When an O atom (bonded to 1 In and 2 Zn; 3.81 Å from the defect) at interstitial H (charge +1; as a hydroxyl; nearest metals Ga at 2.3 Å, In at 2.7 Å, In at 2.8 Å, Ga at 2.8 Å and In at 3.0 Å) in amorphous InGaZnO₄ is calculated with r2SCAN (remark: not checked against measurements; a learned potential made the glass; without the cell's charged background, about 0.2 eV higher per unit of positive charge; with the core hole its sign may differ), the O 1s binding energy shift in the initial-state approximation, relative to the O mean in the pristine film is -0.45 eV and the O 1s binding energy shift in the initial-state approximation, relative to the same atom without the defect is 0.07 eV.